First-principles data

a-InGaZnO₄ at a low density of 4.75 g/cm³, O atom (bonded to 2 Ga and 1 Zn; 2.87 Å from the defect) at an O vacancy holding one H (charge -1; as H on metal; the missing O was bonded to 2 In and 1 Ga; nearest metals Ga at 1.6 Å, In at 2.3 Å, Ga at 3.3 Å, In at 3.6 Å and In at 3.7 Å) | HSE06 on r2SCAN geometries (remark: such values missed their lab check; a learned potential made the glass; metals trap two of the electrons, and in HSE06 such forms are almost never as stable as charge +1) | quadrupole coupling C_Q of ¹⁷O 5.49 MHz
the gas-phase reaction Si(OMe)4 + NH3 → Si(NH2)(OMe)3 + MeOH | r2SCAN-D4//PBE0-D3(BJ) (remark: not checked against measurements; the barrier from the reactants' complex may be much higher) | activation enthalpy at 298 K (one step, from separated reactants) 105.5 kJ/mol
one gallium atom on a suspended hexagonal BN single layer containing a double vacancy, as adsorbed | r2SCAN+rVV10 | Bader charge of Ga 1.09 e | Hirshfeld moment of Ga 0.23 μB | net spin moment 1 μB | shortest Ga-N distance 1.84 Å | shortest Ga-B distance 2.14 Å
SiO₂ on strained Si₀.₇₅Ge₀.₂₅(001), lattice-matched in-plane to Si, Si dangling bond (backed by two Si and one Ge, a model of the Pb1 centre) near the interface, 1.0 Å into the Si0.75Ge0.25 from interface 1, total charge 0, reaction: Si• + HF → Si-F + H | HSE06 (remark: one path at one site in one model; an end point may not be fully relaxed; not checked against measurements) | energy of the final state relative to the neutral dangling bond alone and HF in the gas 0.62 eV | reaction energy from separated reactants to separated products 0.59 eV
amorphous oxide of In and Zn in the atomic ratio 1:3, In atom (neighbours O at 2.12, 2.13, 2.21, 2.24 and 2.25 Å; nearest metal Zn at 2.90 Å; 4.15 Å from the defect) at an O vacancy (charge +1; the missing O was bonded to 1 In and 3 Zn; nearest metals Zn at 1.8 Å, Zn at 2.0 Å, Zn at 2.4 Å, In at 2.6 Å and Zn at 3.1 Å) | LAK on r2SCAN geometries (remark: not checked against measurements; a learned potential made the glass; it may ionize in a larger cell; the isotropic part lacks core polarization; this form is never the stable one in HSE06) | isotropic ¹¹⁵In hyperfine coupling 64.8 MHz | principal ¹¹⁵In hyperfine value (smallest in size) 63.7 MHz | principal ¹¹⁵In hyperfine value (middle in size) 63.8 MHz | principal ¹¹⁵In hyperfine value (largest in size) 66.9 MHz
amorphous SiO2 with 4.1 OH per nm², reaction O-[C3H9Si]* + HfCp2Cl2 → O-Hf(C5H5)2Cl* + [C3H9Si]Cl (HfCp2Cl2 = dichlorobis(cyclopentadienyl)hafnium) at a full inhibitor layer of (dimethylamino)trimethylsilane (bound by SiMe3(NMe2) + H* → SiC3H9* + C2H7N; 2.8 per nm²), less one molecule per cell,, 1.45 nm² cell, gas at 10 Pa | transition-state theory on HSE06-D3(BJ)//r2SCAN+rVV10 (remark: not checked against measurements; a higher saddle may lie on the way; one patch of a glass that a learned potential made; the slab has a lower form; with estimated vibrations) | log10 of the net rate per site in s⁻¹, ignoring competing reactions (150 °C) -30.6 | log10 of the net rate per site in s⁻¹, ignoring competing reactions (250 °C) -25.1 | log10 of the net rate per site in s⁻¹, ignoring competing reactions (350 °C) -21.4
monoclinic gallium(III) oxide, vacancy on O's site, 3-fold O site (2 Ga_oct neighbors), q = 0, n_def = 1e20 cm⁻³ | PBEsol (partly with r2SCAN force constants) + T-matrix and Boltzmann transport (remark: the same calculation in r2SCAN missed its lab check; a lower structure may have been missed; this charge state may not be the stable one) | mean phonon-defect scattering rate (1.5 THz) 140 ns⁻¹ | mean phonon-defect scattering rate (2 THz) 25 ns⁻¹ | mean phonon-defect scattering rate (3 THz) 28 ns⁻¹ | mean phonon-defect scattering rate (4 THz) 50 ns⁻¹ | mean phonon-defect scattering rate (6 THz) 52 ns⁻¹
an isolated pair of neutral Sc and Y atoms, lowest electronic state found, classical scattering by the repulsive part of the potential, Sc striking Y at rest, by laboratory energy | scalar-relativistic r2SCAN (remark: not checked against measurements) | nuclear stopping cross section (at 151 eV) 278 eV Å² | nuclear stopping cross section (at 452 eV) 505 eV Å² | nuclear stopping cross section (at 1506 eV) 868 eV Å² | nuclear stopping cross section (at 4517 eV) 1260 eV Å²
the gas-phase dissociation P(NH2)2 → P(NH2) + NH2 | B2GP-PLYP-D3(BJ)//ωB97X-D3(BJ) (remark: not checked against measurements; a ground state's spin is unsure) | bond dissociation energy at 0 K 3.25 eV
monoclinic (P21/c) Hf0.5Zr0.5O2 with Tb on 12.5% of the cation sites and compensating vacancies on 3.12% of the O sites, stress-free, one quasi-random Hf14Zr14Tb4O62 cell | r2SCAN+rVV10 | density 7.918 g/cm³ | effective polar phonon frequency 335 cm-1
the gas-phase ion-pair formation e⁻ + SnMe3(CH2SiMe3) → SnMe2(CH2SiMe3)⁺ + CH3⁻ + e⁻ | ωB97M-V//ωB97X-D3(BJ) (remark: not checked against measurements) | thermochemical threshold energy at 0 K 8.89 eV
bare β-Si3N4(0001), surface Si atom (bonded to 3 N, and to Cl of the adsorbate; 0.3 Å below the adsorbate-free surface's top heavy atom) beside reacted SiCl4 (split into Cl3Si (on N and Si) and Cl (on Si)), coverage 0.67 per nm² | HSE06 ΔSCF on r2SCAN+rVV10 geometries (remark: its lab check passed, but had no case like this; the surface is metastable, as it has a lower form; other products may be lower) | core-level Si 2p3/2 binding energy (from the vacuum level of the adsorbate-free surface, calibrated to one measured line) 107.41 eV | core-level Si 2p3/2 binding-energy shift (relative to the substrate's own line) 0.60 eV